Calculated properties

formula; symmetry; functional; result
LaMg₄Zn₂; No. 136; DFT (r2SCAN); "mean imaginary relative permittivity ε″ due to interband transitions in the 800–2500 nm range 55.5; volume-normalized absorption cross-section of a small spherical particle in water, averaged over λ = 700–1350 nm 3.27 μm² per μm³; volume-normalized absorption cross-section of a small spherical particle in water, averaged over λ = 400–700 nm 17.1 μm² per μm³"
RhSbTe; No. 198; strained cells' levels (r2SCAN, without spin-orbit coupling); electron deformation potential 2.3 eV